First-principles data

InGaZnO₄ quenched into the amorphous state at 3 K ps⁻¹, H atom (neighbours Zn at 1.65 Å (which has 4 O), Ga at 1.65 Å (2 O); nearest O at 2.58 and 2.60 Å) at an O vacancy with one H 2.3 Å away (charge -1; as H on metal; the missing O was bonded to 2 In and 1 Ga; the metals nearest to the vacant site are Ga at 1.4 Å, In at 1.8 Å, In at 2.2 Å, Ga at 3.3 Å and Zn at 3.5 Å) / DFT (r2SCAN) (remark: such values missed their lab check, which had only other elements; a learned potential made the glass; metals trap two of the electrons, and in HSE06 such forms are almost never as stable as charge +1) / C_Q(²H): 0.101 MHz / asymmetry parameter of the nuclear quadrupole interaction: 0.10